Calculated properties

crystal; system; theory; remark; result
Pd_3 on clean RuO₂(110); lowest-energy flat-lying configuration; DFT-PBEsol; the slab's magnetism may be an artefact; "shortest Pd-Pd distance within the cluster 2.57 Å; shortest distance to a surface O atom 2.01 Å; net Bader charge on the cluster 0.71 e; net Hirshfeld spin moment on the cluster 0.3 μB; adhesion energy against the free cluster frozen in this shape (positive if bound) 5.12 eV"
Pd_5 on clean NiAl(110); most stable three-dimensional or standing geometry; r²SCAN+rVV10; -; "shortest Pd-Pd distance within the cluster 2.66 Å; shortest distance to a surface Al atom 2.40 Å; net Bader charge on the cluster -3.36 e; net Hirshfeld spin moment on the cluster 0.0 μB; adhesion energy against the free cluster frozen in this shape (positive if bound) 11.61 eV"